Simulation summary

r²SCAN + SOC predicts that p-type conduction in Mg3Hf2ZrN6 [C2/m] has a thermoelectric power (TEP) at 600 K with doping of 1e+18 per cubic centimetre of 703 μV K⁻¹, a thermoelectric power (TEP) at 600 K with doping of 1e+19 per cubic centimetre of 505 μV K⁻¹, a thermoelectric power (TEP) at 600 K with doping of 1e+20 per cubic centimetre of 313 μV K⁻¹ and a thermoelectric power (TEP) at 600 K with doping of 1e+21 per cubic centimetre of 139 μV K⁻¹.

HSE06 + SOC predicts that electrons in AlRhO3 [P63/mmc] has a thermoelectric power (TEP) at 600 K with doping of 1e+18 per cubic centimetre of -762 μV K⁻¹, a thermoelectric power (TEP) at 600 K with doping of 1e+19 per cubic centimetre of -563 μV K⁻¹, a thermoelectric power (TEP) at 600 K with doping of 1e+20 per cubic centimetre of -366 μV K⁻¹ and a thermoelectric power (TEP) at 600 K with doping of 1e+21 per cubic centimetre of -178 μV K⁻¹.

r²SCAN + SOC gives p-type conduction in Sc6MoO12 [R-3] a thermoelectric power (TEP) at 600 K with doping of 1e+18 per cubic centimetre of 793 μV K⁻¹, a thermoelectric power (TEP) at 600 K with doping of 1e+19 per cubic centimetre of 595 μV K⁻¹, a thermoelectric power (TEP) at 600 K with doping of 1e+20 per cubic centimetre of 397 μV K⁻¹ and a thermoelectric power (TEP) at 600 K with doping of 1e+21 per cubic centimetre of 205 μV K⁻¹.

HSE06 + SOC predicts that electron transport in Ge3Te2Se [P3m1] has a thermoelectric power (TEP) at 600 K with doping of 1e+18 per cubic centimetre of -502 μV K⁻¹, a thermoelectric power (TEP) at 600 K with doping of 1e+19 per cubic centimetre of -334 μV K⁻¹, a thermoelectric power (TEP) at 600 K with doping of 1e+20 per cubic centimetre of -166 μV K⁻¹ and a thermoelectric power (TEP) at 600 K with doping of 1e+21 per cubic centimetre of -102 μV K⁻¹.

r²SCAN + SOC gives p-type conduction in CaMg5Bi4 [P-3m1] (remark: The undoped crystal's own electrons and holes change the coefficient by 10 μV/K or more up to 10¹⁹ per cm³ at 300 K, up to 10²⁰ at 600 K and up to 10²⁰ at 900 K, and the second set's often at heavier doping and lower temperature too. Those values, of which some even have their sign reversed, hang on the gap, and on giving electrons and holes the same relaxation time. r2SCAN usually makes a gap too narrow. HSE06 gives these bands no gap) a thermoelectric power (TEP) at 600 K with doping of 1e+18 per cubic centimetre of -74 μV K⁻¹, a thermoelectric power (TEP) at 600 K with doping of 1e+19 per cubic centimetre of -41 μV K⁻¹ and a thermoelectric power (TEP) at 600 K with doping of 1e+20 per cubic centimetre of 96 μV K⁻¹.

HSE06 + SOC gives p-type conduction in Ag3NbSe2S2 [Cmm2] a thermoelectric power (TEP) at 600 K with doping of 1e+18 per cubic centimetre of 636 μV K⁻¹, a thermoelectric power (TEP) at 600 K with doping of 1e+19 per cubic centimetre of 440 μV K⁻¹, a thermoelectric power (TEP) at 600 K with doping of 1e+20 per cubic centimetre of 260 μV K⁻¹ and a thermoelectric power (TEP) at 600 K with doping of 1e+21 per cubic centimetre of 115 μV K⁻¹.

HSE06 + SOC gives holes in Ba2LaAg5Se6 [C2/m] a thermoelectric power (TEP) at 600 K with doping of 1e+18 per cubic centimetre of 565 μV K⁻¹, a thermoelectric power (TEP) at 600 K with doping of 1e+19 per cubic centimetre of 369 μV K⁻¹, a thermoelectric power (TEP) at 600 K with doping of 1e+20 per cubic centimetre of 189 μV K⁻¹ and a thermoelectric power (TEP) at 600 K with doping of 1e+21 per cubic centimetre of 81 μV K⁻¹.

r²SCAN + SOC gives electron transport in BaGaF5 [P212121] a thermoelectric power (TEP) at 600 K with doping of 1e+18 per cubic centimetre of -515 μV K⁻¹, a thermoelectric power (TEP) at 600 K with doping of 1e+19 per cubic centimetre of -319 μV K⁻¹ and a thermoelectric power (TEP) at 600 K with doping of 1e+20 per cubic centimetre of -140 μV K⁻¹.

r²SCAN + SOC gives electron transport in Ba2MoO3F4 [Cc] a thermoelectric power (TEP) at 600 K with doping of 1e+18 per cubic centimetre of -759 μV K⁻¹, a thermoelectric power (TEP) at 600 K with doping of 1e+19 per cubic centimetre of -560 μV K⁻¹, a thermoelectric power (TEP) at 600 K with doping of 1e+20 per cubic centimetre of -362 μV K⁻¹ and a thermoelectric power (TEP) at 600 K with doping of 1e+21 per cubic centimetre of -165 μV K⁻¹.

HSE06 + SOC predicts that p-type conduction in vacancy-ordered double perovskite cesium tellurium chloride has a thermoelectric power (TEP) at 600 K with doping of 1e+18 per cubic centimetre of 756 μV K⁻¹, a thermoelectric power (TEP) at 600 K with doping of 1e+19 per cubic centimetre of 557 μV K⁻¹, a thermoelectric power (TEP) at 600 K with doping of 1e+20 per cubic centimetre of 358 μV K⁻¹ and a thermoelectric power (TEP) at 600 K with doping of 1e+21 per cubic centimetre of 154 μV K⁻¹.

HSE06 + SOC gives electron transport in SrAl2SiO3N2 [P212121] a thermoelectric power (TEP) at 600 K with doping of 1e+18 per cubic centimetre of -463 μV K⁻¹, a thermoelectric power (TEP) at 600 K with doping of 1e+19 per cubic centimetre of -268 μV K⁻¹ and a thermoelectric power (TEP) at 600 K with doping of 1e+20 per cubic centimetre of -103 μV K⁻¹.

HSE06 + SOC gives p-type conduction in Sn3TeSeS [P21/m] a thermoelectric power (TEP) at 600 K with doping of 1e+18 per cubic centimetre of 497 μV K⁻¹, a thermoelectric power (TEP) at 600 K with doping of 1e+19 per cubic centimetre of 364 μV K⁻¹, a thermoelectric power (TEP) at 600 K with doping of 1e+20 per cubic centimetre of 184 μV K⁻¹ and a thermoelectric power (TEP) at 600 K with doping of 1e+21 per cubic centimetre of 60 μV K⁻¹.

HSE06 + SOC gives electrons in antiperovskite Mg3AsN [Pm-3m] a thermoelectric power (TEP) at 600 K with doping of 1e+18 per cubic centimetre of -589 μV K⁻¹, a thermoelectric power (TEP) at 600 K with doping of 1e+19 per cubic centimetre of -392 μV K⁻¹, a thermoelectric power (TEP) at 600 K with doping of 1e+20 per cubic centimetre of -204 μV K⁻¹ and a thermoelectric power (TEP) at 600 K with doping of 1e+21 per cubic centimetre of -67 μV K⁻¹.

HSE06 + SOC gives electron transport in SrP3 [C2/m] a thermoelectric power (TEP) at 600 K with doping of 1e+18 per cubic centimetre of -222 μV K⁻¹, a thermoelectric power (TEP) at 600 K with doping of 1e+19 per cubic centimetre of -192 μV K⁻¹ and a thermoelectric power (TEP) at 600 K with doping of 1e+20 per cubic centimetre of -93 μV K⁻¹.

HSE06 + SOC gives p-type conduction in Na3AlP2 [Ibam] a thermoelectric power (TEP) at 600 K with doping of 1e+18 per cubic centimetre of 751 μV K⁻¹, a thermoelectric power (TEP) at 600 K with doping of 1e+19 per cubic centimetre of 553 μV K⁻¹, a thermoelectric power (TEP) at 600 K with doping of 1e+20 per cubic centimetre of 355 μV K⁻¹ and a thermoelectric power (TEP) at 600 K with doping of 1e+21 per cubic centimetre of 163 μV K⁻¹.

r²SCAN + SOC predicts that p-type conduction in KNaS [Pnma] has a thermoelectric power (TEP) at 600 K with doping of 1e+18 per cubic centimetre of 774 μV K⁻¹, a thermoelectric power (TEP) at 600 K with doping of 1e+19 per cubic centimetre of 576 μV K⁻¹, a thermoelectric power (TEP) at 600 K with doping of 1e+20 per cubic centimetre of 380 μV K⁻¹ and a thermoelectric power (TEP) at 600 K with doping of 1e+21 per cubic centimetre of 195 μV K⁻¹.

HSE predicts that electron transport in ErAgPb [P-62m] has a thermoelectric power (TEP) at 600 K with doping of 1e+18 per cubic centimetre of -12 μV K⁻¹, a thermoelectric power (TEP) at 600 K with doping of 1e+19 per cubic centimetre of -12 μV K⁻¹, a thermoelectric power (TEP) at 600 K with doping of 1e+20 per cubic centimetre of -15 μV K⁻¹ and a thermoelectric power (TEP) at 600 K with doping of 1e+21 per cubic centimetre of -14 μV K⁻¹.

r²SCAN + SOC gives p-type conduction in Ca2Bi2O2S3 [C2/m] a thermoelectric power (TEP) at 600 K with doping of 1e+18 per cubic centimetre of 588 μV K⁻¹, a thermoelectric power (TEP) at 600 K with doping of 1e+19 per cubic centimetre of 390 μV K⁻¹, a thermoelectric power (TEP) at 600 K with doping of 1e+20 per cubic centimetre of 203 μV K⁻¹ and a thermoelectric power (TEP) at 600 K with doping of 1e+21 per cubic centimetre of 83 μV K⁻¹.

r²SCAN + SOC predicts that electrons in RbLiSO4 [P21/c] has a thermoelectric power (TEP) at 600 K with doping of 1e+18 per cubic centimetre of -512 μV K⁻¹, a thermoelectric power (TEP) at 600 K with doping of 1e+19 per cubic centimetre of -316 μV K⁻¹ and a thermoelectric power (TEP) at 600 K with doping of 1e+20 per cubic centimetre of -138 μV K⁻¹.

r²SCAN + SOC gives p-type conduction in SrY2S4 [Cmcm] a thermoelectric power (TEP) at 600 K with doping of 1e+18 per cubic centimetre of 647 μV K⁻¹, a thermoelectric power (TEP) at 600 K with doping of 1e+19 per cubic centimetre of 449 μV K⁻¹, a thermoelectric power (TEP) at 600 K with doping of 1e+20 per cubic centimetre of 259 μV K⁻¹ and a thermoelectric power (TEP) at 600 K with doping of 1e+21 per cubic centimetre of 110 μV K⁻¹.

r²SCAN + SOC predicts that electron transport in strontium nitride bromide [R-3m] has a thermoelectric power (TEP) at 600 K with doping of 1e+18 per cubic centimetre of -621 μV K⁻¹, a thermoelectric power (TEP) at 600 K with doping of 1e+19 per cubic centimetre of -423 μV K⁻¹, a thermoelectric power (TEP) at 600 K with doping of 1e+20 per cubic centimetre of -232 μV K⁻¹ and a thermoelectric power (TEP) at 600 K with doping of 1e+21 per cubic centimetre of -83 μV K⁻¹.

r²SCAN + SOC predicts that p-type conduction in La3ZnAlS7 [P63] has a thermoelectric power (TEP) at 600 K with doping of 1e+18 per cubic centimetre of 661 μV K⁻¹, a thermoelectric power (TEP) at 600 K with doping of 1e+19 per cubic centimetre of 464 μV K⁻¹, a thermoelectric power (TEP) at 600 K with doping of 1e+20 per cubic centimetre of 271 μV K⁻¹ and a thermoelectric power (TEP) at 600 K with doping of 1e+21 per cubic centimetre of 106 μV K⁻¹.

HSE06 + SOC gives p-type conduction in K3ZnH5 [I4/mcm] a thermoelectric power (TEP) at 600 K with doping of 1e+18 per cubic centimetre of 722 μV K⁻¹, a thermoelectric power (TEP) at 600 K with doping of 1e+19 per cubic centimetre of 524 μV K⁻¹, a thermoelectric power (TEP) at 600 K with doping of 1e+20 per cubic centimetre of 329 μV K⁻¹ and a thermoelectric power (TEP) at 600 K with doping of 1e+21 per cubic centimetre of 147 μV K⁻¹.

HSE06 + SOC predicts that electron transport in AgMgGaTe3 [Cm] has a thermoelectric power (TEP) at 600 K with doping of 1e+18 per cubic centimetre of -493 μV K⁻¹, a thermoelectric power (TEP) at 600 K with doping of 1e+19 per cubic centimetre of -305 μV K⁻¹, a thermoelectric power (TEP) at 600 K with doping of 1e+20 per cubic centimetre of -150 μV K⁻¹ and a thermoelectric power (TEP) at 600 K with doping of 1e+21 per cubic centimetre of -42 μV K⁻¹.

r²SCAN + SOC gives electron transport in cesium octafluororhenate(VII) [P4/nmm] (remark: The electrons are so heavy that they may hop rather than move in bands, which the calculation assumes) a thermoelectric power (TEP) at 600 K with doping of 1e+18 per cubic centimetre of -810 μV K⁻¹, a thermoelectric power (TEP) at 600 K with doping of 1e+19 per cubic centimetre of -611 μV K⁻¹, a thermoelectric power (TEP) at 600 K with doping of 1e+20 per cubic centimetre of -412 μV K⁻¹ and a thermoelectric power (TEP) at 600 K with doping of 1e+21 per cubic centimetre of -207 μV K⁻¹.

r²SCAN + SOC gives electron transport in NaBaSbS3 [P21/c] a thermoelectric power (TEP) at 600 K with doping of 1e+18 per cubic centimetre of -631 μV K⁻¹, a thermoelectric power (TEP) at 600 K with doping of 1e+19 per cubic centimetre of -433 μV K⁻¹, a thermoelectric power (TEP) at 600 K with doping of 1e+20 per cubic centimetre of -238 μV K⁻¹ and a thermoelectric power (TEP) at 600 K with doping of 1e+21 per cubic centimetre of -73 μV K⁻¹.

HSE06 + SOC gives p-type conduction in Ba2HfTe2S2 [I4/mmm] a thermoelectric power (TEP) at 600 K with doping of 1e+18 per cubic centimetre of 460 μV K⁻¹, a thermoelectric power (TEP) at 600 K with doping of 1e+19 per cubic centimetre of 306 μV K⁻¹, a thermoelectric power (TEP) at 600 K with doping of 1e+20 per cubic centimetre of 146 μV K⁻¹ and a thermoelectric power (TEP) at 600 K with doping of 1e+21 per cubic centimetre of 57 μV K⁻¹.

HSE06 + SOC gives p-type conduction in corundum-type Mg4Ta2O9 a thermoelectric power (TEP) at 600 K with doping of 1e+18 per cubic centimetre of 773 μV K⁻¹, a thermoelectric power (TEP) at 600 K with doping of 1e+19 per cubic centimetre of 575 μV K⁻¹, a thermoelectric power (TEP) at 600 K with doping of 1e+20 per cubic centimetre of 378 μV K⁻¹ and a thermoelectric power (TEP) at 600 K with doping of 1e+21 per cubic centimetre of 191 μV K⁻¹.

HSE06 + SOC predicts that p-type conduction in La3ONSe2 [C2/m] has a thermoelectric power (TEP) at 600 K with doping of 1e+18 per cubic centimetre of 717 μV K⁻¹, a thermoelectric power (TEP) at 600 K with doping of 1e+19 per cubic centimetre of 519 μV K⁻¹, a thermoelectric power (TEP) at 600 K with doping of 1e+20 per cubic centimetre of 322 μV K⁻¹ and a thermoelectric power (TEP) at 600 K with doping of 1e+21 per cubic centimetre of 139 μV K⁻¹.

r²SCAN + SOC gives p-type conduction in monoclinic LiYO2 a thermoelectric power (TEP) at 600 K with doping of 1e+18 per cubic centimetre of 809 μV K⁻¹, a thermoelectric power (TEP) at 600 K with doping of 1e+19 per cubic centimetre of 610 μV K⁻¹, a thermoelectric power (TEP) at 600 K with doping of 1e+20 per cubic centimetre of 412 μV K⁻¹ and a thermoelectric power (TEP) at 600 K with doping of 1e+21 per cubic centimetre of 213 μV K⁻¹.

r²SCAN + SOC predicts that electron transport in BaGaAsO [P63mc] has a thermoelectric power (TEP) at 600 K with doping of 1e+18 per cubic centimetre of -451 μV K⁻¹, a thermoelectric power (TEP) at 600 K with doping of 1e+19 per cubic centimetre of -255 μV K⁻¹ and a thermoelectric power (TEP) at 600 K with doping of 1e+20 per cubic centimetre of -77 μV K⁻¹.

r²SCAN + SOC gives electron transport in SrBi2O6 [P63/mcm] a thermoelectric power (TEP) at 600 K with doping of 1e+18 per cubic centimetre of -482 μV K⁻¹, a thermoelectric power (TEP) at 600 K with doping of 1e+19 per cubic centimetre of -287 μV K⁻¹ and a thermoelectric power (TEP) at 600 K with doping of 1e+20 per cubic centimetre of -120 μV K⁻¹.